At the DFT (PBEsol) level, a single Cu adatom on Mo(110) with Ag in a quarter of its top layer (remark: not checked against measurements; the added element's arrangement is assumed) shows a hopping diffusion barrier in the easiest direction of 0.613 eV and a barrier for exchange with a surface atom of 0.602 eV.
According to RPBE, a single copper adatom on copper (100) with palladium on a quarter of the top-layer lattice sites (remark: not checked against measurements; the added element's arrangement is assumed) has a hopping diffusion barrier in the easiest direction of 0.510 eV and a barrier for exchange with a surface atom of 0.847 eV.